Simulation summary

Calculations on a (110)-oriented surface of AlAgRhRu (F4̄3m) (4.4 Å film) with DFT (r2SCAN) yield a density of states within about 0.2 eV of the Fermi level of 1.673 states/eV per atom.
Calculations on a (111)-oriented surface of L12 Cu₃Au (Pm3̄m) (12.9 Å film) with PBEsol+D3 yield a density of states within about 0.2 eV of the Fermi level of 0.271 states/eV per atom.
Calculations on a (100)-oriented surface of Ni₂CaP₂ (I4/mmm) (7.7 Å film) with DFT (r2SCAN) yield a density of states within about 0.2 eV of the Fermi level of 0.471 states/eV per atom.
Calculations on a (010)-oriented surface of CdPdCa₂ (Amm2) (4.2 Å film) with revPBE yield a density of states within about 0.2 eV of the Fermi level of 0.547 states/eV per atom.
With DFT-PBE, we obtain for delta-WN a density of states within about 0.2 eV of the Fermi level of 0.522 states/eV per atom and a mean Fermi velocity of 6.948 10⁵ m/s.
With DFT-PBEsol, we obtain for a (100)-oriented surface of Hf₂CSi (Pmn2₁) (4.8 Å film) a density of states within about 0.2 eV of the Fermi level of 0.771 states/eV per atom.
With DFT-PBE, we obtain for a (101̄0)-oriented surface of Al₂Ti₄CN (P3̄m1) (10.5 Å film) a density of states within about 0.2 eV of the Fermi level of 0.735 states/eV per atom.
With SCAN, we obtain for a (111) film of Al (about 9 Å thick) a density of states within about 0.2 eV of the Fermi level of 0.435 states/eV per atom.